Pb3CdSSe3 [No. 8], (010) face, 6.3 Å slab | SevenNet-0 (machine-learned potential) | surface energy σ: 0.34 J/m^2
Cs2CaCl2I2 [No. 139] | hybrid DFT (HSE06) | calculated E_gap: 5.36 eV
Al7P5As2 [R3m], neutral Al vacancy (site 5 of 7), 56-atom cell | LAK (remark: doubtful: the moment doesn't fit the electron count, so bands are partly filled on this k-mesh) | cell spin magnetic moment: 1.222 μ_B | maximum local spin moment: 0.324 μ_B
Sc6FeRu8Sn3 [P-31m], far pair | PET-OMat-S (machine-learned potential) | pair association energy (negative favors association): 0.006 eV
CsLaTeS [No. 1] | DFT (r2SCAN) | directional harmonic mean hole mass ⟨1/mh*⟩⁻¹: 0.804 m0 | mixing energy relative to CsLaS2 and CsLaTe2 in the R-3m structure: 26.67 meV per atom
Ca3MgSO3 [Amm2] | DFT (PBEsol) | cell volume per atom: 14.7 Å³ per atom
IrBi3O7 [No. 63], S_{Bi} (4-fold site), substitution level 1/12 | DFT (PBEsol) (remark: doubtful: the cell's symmetry or starting geometry may have kept it from a lower structure) | a: 7.722 Å | unit-cell edge length b: 10.52 Å | c lattice constant: 7.396 Å | average distance from the dopant site to its 4 nearest neighbors: 1.961 Å | relative change in volume per atom: -1.736 %
Ca2SnO4 [No. 55], Y_{Sn}, substitution level 1/4 | MGGAC | cell spin magnetic moment: 0.996 μ_B | maximum local spin moment: 0.302 μ_B
CuGa2AsTe2 [No. 119], (100) face, 4.2 Å slab | hybrid DFT (HSE06) | electron affinity (EA): 3.57 eV
La3Cu [No. 62] | WC | electronic density of states near the Fermi level (within about 0.4 eV): 1.337 states/eV per atom
Sn4SiGe3 [No. 6], neutral V_{Sn} (site 8 of 8), calculated in a cell of 32 atoms | DFT (r2SCAN) (remark: doubtful: a label or description may not fit the structure that was computed) | mean radial shift ⟨Δr⟩ of the defect's first neighbours (negative if inward): -0.677 Å | maximum host-atom displacement: 2.157 Å
Ta3W2Mo3 [No. 71] | hybrid DFT (HSE06) | electronic density of states near the Fermi level (within about 0.2 eV): 0.399 states/eV per atom
beta-SeO2, Cr_{Se} (site 2 of 2), substitution level 1/8 | rVV10 | cell spin magnetic moment: 2 μ_B | maximum local spin moment: 1.423 μ_B
Zr2Cu2Ga3 [No. 11], neutral V_{Ga} (3-fold site), 28-atom supercell, referenced to the pure elements | r2SCAN+D3(BJ)-ATM | E_f: 2.38 eV
V7Pt [No. 139] | MACE-MPA-0 (machine-learned potential) | shear modulus (VRH average): 62.54 GPa | aggregate Young's modulus Y (VRH): 170.8 GPa | elastic stiffness coefficient c11: 290.7 GPa | elastic stiffness coefficient c12: 181.2 GPa | elastic stiffness coefficient c13: 168.8 GPa | elastic stiffness coefficient c33: 292.6 GPa
BaCaAg2SeTeF2 [Imm2] | hybrid DFT (HSE06) | calculated E_gap: 1.82 eV